Calculated properties

Formula, Symmetry, System, Method, Spin polarization near the Fermi level [%], Highest spin magnetic moment among all atomic sites [Bohr magnetons]
PrAgSb2, P4/nmm, "(101) surface, 4.0 Å film", DFT (PBEsol), 82.15, 2.248